A two-dimensional structure of trigonal NbSn2S6 (space group P-31m) (2L) was studied in DFT-LDA (remark: doubtful: the cells may differ in a second way, such as a distortion that only some of them made, so their differences needn't come from the stated change), where its electron work function equals 6.19 eV.

A (101) slab of Pd4Si (ca. 9 Å thick) was studied in HSE06 hybrid DFT, where its electron work function equals 4.75 eV.

Within r2SCAN meta-GGA, the (010) monoclinic PtAuAg2 surface (space group C2/m) (7.1 Å thick film) is found to have an electron work function of 4.54 eV.

Within DFT (PBEsol), the (010) orthorhombic SrMgAgAl2 surface (space group Imm2) (4.5 Å thick film) is found to have an electron work function of 3.11 eV.

Within HISS, the (10-11) surface of Ga2Al3 (space group R-3m) (7.5 Å film) is found to have an electron work function of 4.31 eV.

Within DFT (PBEsol), the (10-10) trigonal Y3Co2 surface (space group P-3m1) (11.9 Å thick film) is found to have an electron work function of 3.33 eV.

Within WC, the (100) orthorhombic TiPdAu2 surface (space group Pmmn) (7.0 Å thick film) is found to have an electron work function of 4.72 eV.

the (100) tetragonal LaRhAsO surface (space group P4/nmm) (4.1 Å thick film) was studied in r2SCAN meta-GGA, where its electron work function equals 4.29 eV.

The (001) surface of Co2Pd3Ni4 (space group C2/m) (11.0 Å film) was studied in HSE12, where its electron work function equals 4.33 eV.

The (010) surface of Pt3Cu7 (space group C2/m) (7.5 Å film) was studied in HSE06 hybrid DFT, where its electron work function equals 4.88 eV.

Within HSE03, the (100) monoclinic HfWS4 surface (space group P21) (5.6 Å thick film) (remark: doubtful) is found to have an electron work function of 5.48 eV.

Within r2SCAN meta-GGA, the (100) triclinic Ag7Al3 surface (space group P-1) (7.8 Å thick film) (remark: doubtful) is found to have an electron work function of 4.29 eV.